amorphous InGaZnO4 (cooled at 3 K/ps), O atom (bonded to 1 In, 1 Ga and 2 Zn; 3.32 Å from the defect) at an O vacancy holding one H (charge +1; as H on metal; the missing O was bonded to 1 In and 2 Ga; nearest metals Ga at 1.5 Å, Ga at 2.0 Å, In at 2.5 Å, In at 3.2 Å and Ga at 3.6 Å)
functional: HSE06 on r²SCAN geometries
remark: such values missed their lab check; a learned potential made the glass; includes a lasting rearrangement of the glass
¹⁷O quadrupole coupling C_Q (eQV_zz/h): -3.46 MHz